Computed values

Within revPBE, α-SnO is found to have a lattice constant a of 3.899 Å and a lattice constant c of 5.391 Å. When SnO (P4/nmm) is measured, a = 3.796 Å (litharge type (B10)).